{"formula": "wurtzite AlN", "case": "complex of aluminum-site hafnium and aluminum-site hafnium (HfAl–HfAl), charge -1, spin 1/2, about Cs symmetry, nucleus: Al with 4 N at 1.86 to 1.90 Å, 3.14 Å from the atom with the most spin, mean of 2 alike", "xc": "r2SCAN on HSE06 geometries", "remark": "the isotropic part lacks core polarization", "isotropic hyperfine parameter a for ²⁷Al [MHz]": 11.0, "²⁷Al dipolar hyperfine coupling b (A_∥ = a_iso + 2b) [MHz]": 0.18}
{"formula": "a bilayer of WSiGeN4 (N-Si-N-W-N-Ge-N from the bottom) on WSi2N4 midway between AbBcBbA BcCaCcB and AbBcBbA CaAbAaC stacking", "case": "sites lettered from the bottom, anions in capitals, strained to a common lattice", "xc": "optB86b-vdW", "remark": "not checked against measurements", "energy difference from the AbBcBbA BcCaCcB stacking [meV per unit cell]": 12.67, "d_int (distance between the layers' facing atomic planes) [angstrom]": 3.077, "potential step (top vacuum minus bottom vacuum) [mV]": -541.2}
{"formula": "In_i in amorphous La₂O₃", "case": "charge +1, Fermi level at the gap centre, ⟨lowest-energy site⟩ averaged over the simulation cells", "xc": "PBEsol on r2SCAN geometries", "remark": "not checked against measurements; a learned potential made the glass; the glass settled further in some cells; this method may prefer other sites", "solution energy relative to bulk In [eV]": -0.40, "formation energy with μ_In set to the energy of an isolated In atom [eV]": -3.12}
{"formula": "niobium cluster containing 4 atoms, supported on titanium(0001)", "case": "lowest total energy among the structures sampled, no cluster-surface reaction", "xc": "RPBE", "remark": "the same calculation in r2SCAN+rVV10 missed its lab check; the slab's magnetism may be an artefact", "energy gain per atom on clustering of isolated adatoms (positive if clustering is favourable) [eV]": 0.78, "single-atom removal energy, referenced to an isolated adatom on the surface [eV]": 0.97, "energy per atom above the bulk-metal reference [eV]": 0.65, "E_b/n relative to isolated gas-phase atoms (positive = bound) [eV]": 5.74, "energy to split into supported clusters of 2 and 2 atoms [eV]": 1.15}
{"formula": "amorphous In-Ga-Zn oxide (In:Ga:Zn = 1:3:6)", "case": "O atom (neighbours Ga at 1.87 Å (which has 4 O), Ga at 1.94 Å (4 O), Zn at 2.02 Å (4 O), In at 2.28 Å (6 O)), defect-free, quenched sample 6, 1 eV broadening, energy scale calibrated to ZnO's measured peak", "xc": "r2SCAN with half a core hole", "remark": "not checked against measurements; a learned potential made the glass", "O K-edge XAS peak cross-section (1st of 2 peaks) [Mb]": 0.96, "peak absorption cross section at the oxygen K edge (2nd peak out of 2) [Mb]": 1.31}
{"formula": "4H-SiC", "sg": "P63mc", "case": "Mg on Si's site next to interstitial C, on the quasi-cubic site of Si, net spin 0 μB at charge +2 and 1 μB at charge +1, in a metastable form at charge +2", "xc": "HISS", "remark": "it has rearranged away from the named sites; the same atoms are lower as another defect; such values missed their lab check", "vertical emission energy for radiative capture of an electron by the defect in charge state +2 [eV]": 2.59, "vertical excitation energy from the VBM to the defect level, initial charge state +2 [eV]": 1.09}
{"formula": "sellaite (MgF₂)", "case": "magnesium-site silver (AgMg)", "xc": "r²SCAN", "remark": "this charge state isn't settled", "nearest-neighbour distance d_NN of Ag (neighbour: F), charge -1 [angstrom]": 2.24, "silver displacement from the lattice site in the -1 charge state [angstrom]": 0.03}
{"formula": "gaseous WOF4(NHMe2)", "case": "name: (dimethylamine)tetrafluorooxotungsten", "xc": "binary-encounter-Bethe (BEB) theory on G0W0 levels//ωB97X-D3(BJ)", "remark": "not checked against measurements", "peak electron-impact total ionization cross section (TICS) [Å²]": 18.1, "peak position of the electron-impact ionization cross section [eV]": 98}
{"formula": "P diffusion in bulk Rh", "xc": "RPBE", "remark": "the same calculation in r2SCAN missed its lab check", "substitutional P energy relative to the most stable P site there [eV]": 0.00, "energy of the P–vacancy pair on the Rh lattice sites above the P ground-state configuration there [eV]": 1.25, "energy penalty for P as an interstitial or interstitialcy relative to its most stable state there [eV]": 0.80}
{"formula": "gas-phase dissociative ionization e⁻ + MgCp(NHtBu) → Mg(NHtBu)⁺ (rearranged) + Cp + 2 e⁻", "xc": "PBE0-D3(BJ)//ωB97X-D3(BJ)", "remark": "not checked against measurements", "thermodynamic threshold (T = 0 K) [eV]": 10.14}
{"formula": "gaseous Ge(NMe2)3", "case": "name: tris(dimethylamido)germanium", "xc": "G0W0@ωB97X-D3(BJ)//ωB97X-D3(BJ)", "remark": "not checked against measurements", "BE of occupied level 1 (levels counted from the highest, degeneracies grouped) [eV]": 6.7, "BE of occupied level 2 (levels counted from the highest, degeneracies grouped) [eV]": 8.0, "BE of occupied level 3 (levels counted from the highest, degeneracies grouped) [eV]": 8.5, "BE of occupied level 4 (levels counted from the highest, degeneracies grouped) [eV]": 8.9, "BE of occupied level 5 (levels counted from the highest, degeneracies grouped) [eV]": 9.7, "BE of occupied level 6 (levels counted from the highest, degeneracies grouped) [eV]": 11.5}
{"formula": "Cl elimination from adsorbed RhCl(CO)₂ to adsorbed Rh(CO)₂ on Si-terminated RhSi(011) (MnP-type, lattice axes b < a < c) carrying 20.2 Rh/nm²", "case": "surface cell area 1.58 nm²", "xc": "optB88-vdW//rev-vdW-DF2", "remark": "the same calculation in rev-vdW-DF2 missed its lab check on clean surfaces' barriers; the surface itself rearranges; the clean surface's value is doubtful", "E_TS(covered) − E_TS(clean), both relative to the gas phase [eV]": -1.39}
{"formula": "o-HfO₂", "sg": "Pca2₁, #29", "case": "oxygen-site carbon (CO), O site type: 4 × Hf at mean 2.18 Å, spin polarization 0 μB at q = +6 and 1 μB at q = +5, metastable minimum used for q = +5", "xc": "HSE", "remark": "it has rearranged away from the named sites; one charge is never the lowest (negative U); an unsure charge correction; the carrier changes its orbital on the way; a lower structure may be missing; such barriers missed their lab check, and real ones can be far lower", "nonradiative electron capture barrier in the Marcus approximation, charge state +6 before capture [eV]": 0.12, "classical h⁺ capture barrier (CCD curve crossing, q_initial = +5) [eV]": 1.86, "ΔE_b for h⁺ capture (Marcus), initial charge state +5 [eV]": 2.03}
{"formula": "reconstructed fluorinated h-La₂O₃(0001) with F, after adsorption of 0.8 HF per nm²", "case": "1.20 nm² surface cell", "xc": "r2SCAN+rVV10", "remark": "a rebuilt layer, which a real surface needn't reach; from a provisional projection", "average ICOHP of intact back bonds to F and O before modification, for surface La that bonds to 1 added F [eV]": -3.14, "mean ICOHP of the unbroken La–F and La–O backbonds after surface modification (surface La bound to 1 of the added F atoms) [eV]": -3.12}
{"formula": "Si₂CN₄", "sg": "Aea2, #41", "case": "manganese interstitial (Mnᵢ), at Δμ(Mn) = -1.38 eV vs. the element", "xc": "r2SCAN with HSE06 band edges", "remark": "a lower state may be missing; the host itself is unstable; the chemical potentials are unsure; an unsure finite-size correction; not checked against measurements", "energy of formation for net charge +3 with the electron chemical potential at the VBM [eV]": -1.53, "energy of formation for net charge +2 with the electron chemical potential at the VBM [eV]": -2.10, "energy of formation for net charge -3 with the electron chemical potential at the VBM [eV]": 17.41}
{"formula": "InAlP₂(P-4m2):Se_P 6.25%, 1.4×10²¹ cm⁻³", "case": "ordered alloy, periodic array of neutral dopants, at the undoped r2SCAN lattice, site symmetry mm2", "xc": "r²SCAN", "remark": "not checked against measurements", "average Se nearest-neighbor distance [angstrom]": 2.630, "minimum nearest-neighbor bond length d_min of Se [angstrom]": 2.526, "largest distance from Se to a nearest neighbor [angstrom]": 2.734, "Se off-center displacement [angstrom]": 0.00, "average bond length of the replaced host atom before doping [angstrom]": 2.463}
{"formula": "CoSi", "sg": "P2₁3, #198", "case": "freestanding 0.76-nm-thick (111)-oriented thin film, 12-layer film with dissimilar terminations: Co on top, cut 0.71 Å above the Si layer below it, 3 F/nm² adsorbed as an ordered layer on the top surface", "xc": "PBEsol on rescaled r2SCAN geometries", "remark": "functionals differ widely on its moments", "largest local magnetic moment on any atom [μ_B]": 0.40, "lowest site magnetic moment (largest moment taken as positive) [μ_B]": -0.09, "summed site magnetic moments Σm_i per 25-atom cell [μ_B]": 0.69}
{"formula": "adsorbate-free Ir (111) facet", "case": "C atom (in C4H12N2Ti; bonded to 3 H and N; one of 4 alike) of the adsorbed product of the step Ti(NMe2)3* → Ti(NMe2)2* + NMe2* (earlier: Ti(NMe2)4 dissociates at its bond to NMe2), surface coverage 0.98 nm⁻²", "xc": "r2SCAN+rVV10", "remark": "the product may have lower forms", "smallest bond length d(C–H) [angstrom]": 1.09, "longest C-H bond distance [angstrom]": 1.10, "internuclear distance of the carbon-nitrogen bond [angstrom]": 1.46, "vertical offset Δz from the highest non-H atom of the pre-adsorption surface [angstrom]": 3.0}
{"formula": "amorphous Ga₂O₃", "case": "O atom (bonded to 3 Ga; 2.55 Å from the defect) at an O vacancy (charge +2; the missing O was bonded to 3 Ga; nearest metals Ga at 2.4 Å, Ga at 2.5 Å, Ga at 2.7 Å, Ga at 3.1 Å and Ga at 3.7 Å)", "xc": "r²SCAN", "remark": "such values missed their lab check; a learned potential made the glass; includes a lasting rearrangement of the glass", "¹⁷O quadrupole coupling constant (C_Q) [MHz]": 6.67, "η_Q": 0.08}
{"formula": "clean Si₀.₇₅Ge₀.₂₅(001) with the 2×1 reconstruction", "case": "band of the scissor of PH2 bonded to Si (one mode per cell) at the reacting site after the step PH3(g) → PH2* + H* (at the two atoms of one dimer (bare Si and bare Si)), cell area 2.4 nm²", "xc": "rev-vdW-DF2", "remark": "not checked against measurements; the product may have lower forms", "I_IR per cell (E ⊥ surface) [km/mol]": 2.0}
{"formula": "interstitial C near the nitrided SiO₂/4H-SiC(11-20) interface", "case": "0.9 Å deep into amorphous SiO₂ (interface 2), Q = +2 bonded to 1 N, Q = -2 bonded to 1 H + 1 O + 2 Si", "xc": "HSE", "remark": "one site in one model; this method missed its lab check", "vertical transition level for charge +1 to 0 above the VBM of 4H-SiC [eV]": 0.94, "relaxation energy after the vertical transition from charge +1 to 0 [eV]": 0.79, "vertical transition level for charge 0 to +1 above the VBM of 4H-SiC [eV]": -0.17, "relaxation energy after the vertical transition from charge 0 to +1 [eV]": 0.32, "mass-weighted displacement ΔQ between charge states +1 and 0 [amu^½ Å]": 1.3}
{"formula": "Si dangling bond with two Si and one O back bonds near the Si(001)/Al₂O₃ interface", "case": "0.6 Å into the Si from interface 2, the lower (001) face of Si against Al2O3, total charge 0, reaction: Si• + HCl → Si-Cl + H", "xc": "r²SCAN", "remark": "one path at one site in one model; the released atom ends up bonded, not free; an end point may not be fully relaxed; more than one step, with one saddle converged; not checked against measurements", "E_TS relative to neutral DB + HCl(g) [eV]": 0.82}
{"formula": "amorphous In-Zn-O with In:Zn = 1:2", "case": "Zn atom (bonded to 4 O; 2.88 Å from the defect) at an O vacancy holding two H (charge 0; as two H on metals; the missing O was bonded to 1 In and 3 Zn; nearest metals Zn at 1.9 Å, Zn at 2.0 Å, In at 2.1 Å, Zn at 2.7 Å and Zn at 2.9 Å)", "xc": "r²SCAN", "remark": "such values missed their lab check; a learned potential made the glass", "QCC C_Q for Zn-67 [MHz]": 45.2, "η_Q": 0.44}
{"formula": "pristine Cu₂O(111)", "case": "C atom (bonded to H and 2 C, and to Cu of the surface) of intact adsorbed hexafluoroacetylacetone (enol), surface coverage 0.81 nm⁻²", "xc": "r2SCAN on r2SCAN+rVV10 geometries", "remark": "another termination may be more stable; the surface is metastable, as it has a lower form; includes a rearrangement of the slab; at best metastable, as a reacted form is lower", "net Bader charge of the carbon atom in the ground state [e]": -0.17, "net Bader charge of the core-ionized carbon atom, core-hole charge included [e]": -1.13, "change in adsorbate Bader electron population from the ground state to the core-hole state (overestimates electron transfer)": 0.40}
{"formula": "WSe₂", "case": "W primary knock-on atom (PKA), 2H phase, Se coordination 6, 150 atoms, 0 K, r2SCAN+rVV10 a and c, Miller-Bravais recoil direction [-1 0.5 0.5 0.29], 24° from the nearest bond, impact parameter 1.0 Å relative to the Se atom 2.3 Å ahead, one trajectory, recoil energy 35.7 eV", "xc": "r2SCAN molecular dynamics", "time to peak potential energy [fs]": 195.3, "PKA displacement magnitude Δr at maximum E_pot [angstrom]": 4.43, "Se–Se distance of closest approach in the simulation cell [angstrom]": 1.93, "closest approach between any selenium atom and any tungsten atom in the cell [angstrom]": 1.81, "W–W distance of closest approach in the simulation cell [angstrom]": 2.14}
{"formula": "amorphous Ga-Zn-O with Ga:Zn = 5:1", "case": "Ga atom (with a share of the trapped electrons; neighbours O at 1.90, 1.90 and 1.96 Å; nearest metal Ga at 2.64 Å; 1.52 Å from the defect) at an O vacancy (charge 0; the missing O was bonded to 3 Ga; nearest metals Ga at 1.5 Å, Ga at 1.8 Å, Ga at 2.4 Å, Zn at 3.2 Å and Ga at 3.5 Å)", "xc": "LAK on r2SCAN geometries", "remark": "such values missed their lab check; a learned potential made the glass", "nuclear quadrupole coupling constant C_Q of ⁷¹Ga [MHz]": -24.6, "η_Q": 0.42}
{"formula": "PtAl", "sg": "P2₁3, #198", "case": "freestanding 1.22-nm-thick (100)-oriented thin film, 10 atomic layers, Al/Pt termination on both surfaces, each cut 0.92 Å above the next Al/Pt layer, ordered O adlayer on the top surface at 4.2 atoms/nm², T = 300 K, transport along the lower-conductance in-plane <100> direction", "xc": "PBEsol on rescaled r2SCAN geometries", "remark": "not checked against measurements", "width-normalised Sharvin conductance G_Sh/W [G₀/nm]": 3.65, "ballistic conductance per unit cross-sectional area [×10¹⁵ S/m²]": 0.233, "(G_bal/A)/(G_bal/A)_bulk": 1.11, "σ/σ_bulk in the constant relaxation time approximation with τ = τ_bulk": 0.873, "fraction of the adsorbate-free film's ballistic conductance along the same lattice direction": 0.731}
{"formula": "gaseous YCl3(PMe3)", "case": "name: trichloro(trimethylphosphine)yttrium", "xc": "binary-encounter-Bethe (BEB) theory on Hartree-Fock orbitals with an ωB97M-V threshold", "remark": "not checked against measurements", "electron collisional ionisation rate coefficient in a Maxwellian plasma with kT_e = 2 eV [m³/s]": 4.6e-16, "electron collisional ionisation rate coefficient in a Maxwellian plasma with kT_e = 3 eV [m³/s]": 4.4e-15, "electron collisional ionisation rate coefficient in a Maxwellian plasma with kT_e = 5 eV [m³/s]": 3.2e-14, "electron collisional ionisation rate coefficient in a Maxwellian plasma with kT_e = 10 eV [m³/s]": 1.7e-13}
{"formula": "α-cristobalite SiO₂(101) slab with 4.9 single Si–OH groups per square nanometer of surface", "case": "reaction O-H* + Ti(C5Me5)(OMe)3 → O-Ti(C5Me5)(OMe)2* + MeOH (first ligand exchange), 1.63 nm² supercell", "xc": "transition-state theory on r2SCAN+rVV10", "remark": "this method missed its lab check on barriers", "log10(k/s⁻¹) from the adsorbed state at 100 °C": 9.9, "log10(k/s⁻¹) from the adsorbed state at 200 °C": 10.5, "log10(k/s⁻¹) from the adsorbed state at 300 °C": 10.9, "log10(k/s⁻¹) from the adsorbed state at 400 °C": 11.2}
{"formula": "gas-phase dissociative electron attachment e⁻ + YCl2(NHtBu) → YCl(NHtBu)⁻ + Cl", "xc": "r2SCAN-D4//ωB97X-D3(BJ)", "remark": "not checked against measurements", "thermodynamic threshold (T = 0 K) [eV]": 4.48}
{"formula": "Ta(CH₃)₂Cl(ads) on Al₃Ta(110) (Al-term., 2.9 C₂H₅/nm² preadsorbed)", "case": "surface cell area 1.4 nm²", "xc": "rev-vdW-DF2", "remark": "this method missed its lab check on clean surfaces", "ΔE_f [Ta(s), CH₄(g), HCl(g), H₂(g) reference] [eV]": -0.13, "E_ads − E_ads(clean surface), positive if weaker [eV]": -0.11}
{"formula": "Si on Hf's site near the interface of amorphous HfO2 on amorphous In3GaZn2O8", "case": "0.2 Å into the amorphous In3GaZn2O8 from interface 1, at a site bonded to 6 O", "xc": "TASK", "remark": "one site in one model; a metastable level in HSE06; the glass itself may hold the carrier; involves a charge at which the stack's own anions bond to each other; not converged with the cell's size; the same calculation in HSE06 missed its lab check", "trap energy E_T − E_V for the +2/+1 transition, with respect to the a-In₃GaZn₂O₈ valence band [eV]": 0.44}